ScYSb2 (P4/mmm) was studied in PET-OMAD-S (machine-learned potential), where its compression modulus equals 65 GPa.
MgGeN2 (R-3m) (uniaxially strained by +1.6% along [0001]) was studied in DFT (PBEsol), where its compression modulus equals 187 GPa.
Al3Pt (P-6m2) was studied in PET-OMAD-S (machine-learned potential), where its compression modulus equals 105 GPa.
Within DFT (PBEsol), NbZrCN (P3m1) is found to have a compression modulus of 283 GPa.